[DFT (r2SCAN)] MoP in P-6m2, freestanding 1.75 nm thick membrane with (0001) surface orientation, made, thickness 11 atomic layers, two Mo-terminated surfaces, plus an ordered top-side O adlayer, areal density 5.5 at./nm²: relaxed interlayer spacing (layers 1 and 2 from the top) = 1.480 Å, relaxed interlayer spacing (layers 2 and 3 from the top) = 1.652 Å, relaxed interlayer spacing (layers 3 and 4 from the top) = 1.577 Å